DFT results

Task: estimate the PBEsol+DMFT result for hexagonal barium ruthenate (BaRuO3) (space group P63mc).
Answer: largest long-lived d-shell local moment in the paramagnetic state 0.761 Bohr magnetons and highest instantaneous on-site magnetic moment of the d electrons 1.659 Bohr magnetons

Q: What does DFT-PBEsol give for tetragonal Al3Mo5 (space group I4/mcm)?
A: The volume per atom is 15.0 Å3/atom.

Q: What does DFT-HSE06 give for Hg substituting for Cd in MgCdSi2P4 (space group I-4) (1 in 4) (remark: doubtful: it includes the strain energy of another functional's geometry)?
A: The substitution energy E_sub is 0.54 eV.

Task: estimate the DFT (LDA) result for a (0001)-oriented hexagonal Al3Zn4 surface (space group P63/m) (film 11.5 angstroms in thickness) (remark: doubtful).
Answer: DOS within ~0.2 eV of E_F 0.377 states/eV per atom